First-principles data

At the rev-vdW-DF2 level, VTi2W3 (P4/mmm) shows a density of electronic states g(E) within roughly 0.2 eV on either side of the Fermi level of 1.413 states/eV per atom.